{"formula": "intermetallic Zr3Rh5 (110) surface", "sg": "Cmcm", "xc": "r2SCAN", "surface formation energy [J/m^2]": 2.00}
{"formula": "CaIn", "sg": "I4/mmm", "case": "(101) surface", "xc": "r²SCAN+rVV10", "surface formation energy [J/m^2]": 0.79}
{"formula": "CaY2O4", "sg": "Fd-3m", "case": "(211) surface", "xc": "r2SCAN", "remark": "may be polar", "surface formation energy [J/m^2]": 1.49}
{"formula": "intermetallic Ti6MoCo5 (001) surface", "sg": "Immm", "xc": "r2SCAN", "surface formation energy [J/m^2]": 2.34}
{"formula": "ordered In0.75Ga0.25Sb (310) surface", "sg": "P-43m", "xc": "r²SCAN+rVV10", "surface formation energy [J/m^2]": 0.51}
{"formula": "ordered Ga0.75Al0.25N (230) surface", "sg": "Pmn21", "xc": "r2SCAN", "surface formation energy [J/m^2]": 2.06}
{"formula": "lanthanum vanadium oxide (LaV3O9)", "sg": "P21/m", "case": "(111) surface", "xc": "r2SCAN", "surface formation energy [J/m^2]": 0.44}
{"formula": "lead dysprosium telluride (PbDy2Te4)", "sg": "P2/m", "case": "(111) surface", "xc": "r2SCAN", "surface formation energy [J/m^2]": 0.30}
{"formula": "niobium telluride (Nb3Te4)", "sg": "P63/m", "case": "(10-10) surface", "xc": "r²SCAN+rVV10", "surface formation energy [J/m^2]": 0.66}
{"formula": "dysprosium iridium silicide (DyIr2Si2)", "sg": "P4/nmm", "case": "(101) surface", "xc": "r2SCAN", "surface formation energy [J/m^2]": 1.91}
{"formula": "intermetallic Fe13Pt3 (210) surface", "sg": "Pm-3m", "xc": "r2SCAN", "surface formation energy [J/m^2]": 2.43}
{"formula": "BaCs2O6Te2 (11-20) surface", "sg": "R-3m", "xc": "r2SCAN", "surface formation energy [J/m^2]": 0.13}
{"formula": "intermetallic NbSn (10-11) surface", "sg": "P63/mmc", "xc": "r2SCAN", "remark": "perhaps lowered by a distortion", "surface formation energy [J/m^2]": 0.27}
{"formula": "chalcopyrite As2BeSn (111) surface", "sg": "I-42d", "xc": "r2SCAN", "remark": "may be polar", "surface formation energy [J/m^2]": 0.93}
{"formula": "Sm2CdSb4", "sg": "P-4m2", "case": "(111) surface", "xc": "r2SCAN", "surface formation energy [J/m^2]": 0.65}
{"formula": "TlBa5I4", "sg": "I4/m", "case": "(321) surface", "xc": "r2SCAN", "surface formation energy [J/m^2]": 0.32}
{"formula": "intermetallic WAl5 (20-21) surface", "sg": "P6322", "xc": "r2SCAN", "surface formation energy [J/m^2]": 1.72}
{"formula": "ordered Ta0.5Nb0.5O2 (110) surface", "sg": "C2/m", "xc": "r2SCAN", "surface formation energy [J/m^2]": 1.10}
{"formula": "intermetallic La4Mg3Co2 (001) surface", "sg": "P2/m", "xc": "r2SCAN", "surface formation energy [J/m^2]": 0.71}
{"formula": "zinc tungsten nitride (ZnWN2)", "sg": "P63/mmc", "case": "(0001) surface", "xc": "r2SCAN", "remark": "may be polar", "surface formation energy [J/m^2]": 1.86}
{"formula": "titanium tin oxide (TiSn2O4)", "sg": "P42/mbc", "case": "(110) surface", "xc": "r²SCAN+rVV10", "surface formation energy [J/m^2]": 0.42}
{"formula": "Mn3O6Te (10-11) surface", "sg": "R-3", "xc": "r2SCAN", "surface formation energy [J/m^2]": 0.72}
{"formula": "cesium aluminum fluoride (CsAlF4)", "sg": "P-62m", "case": "(11-21) surface", "xc": "r²SCAN+rVV10", "surface formation energy [J/m^2]": 0.51}
{"formula": "FO12Sr5V3 (10-11) surface", "sg": "P63/m", "xc": "r2SCAN", "surface formation energy [J/m^2]": 0.76}